crystal  case  functional  remark  quadrupole coupling C_Q of ⁶⁷Zn [MHz]
low-density a-InGaZnO4 model with ρ = 5.53 g·cm⁻³  Zn atom (bonded to 3 O; to 4 O without the defect; 2.74 Å from the defect) at interstitial H (charge -1; as a hydroxyl; nearest metals Ga at 2.4 Å, Ga at 2.5 Å, Zn at 2.5 Å, Zn at 2.7 Å and In at 2.9 Å)  LAK on r²SCAN geometries  such values missed their lab check; a learned potential made the glass; metals trap two of the electrons, and in HSE06 such forms are almost never as stable as charge +1; includes a lasting rearrangement of the glass  53.7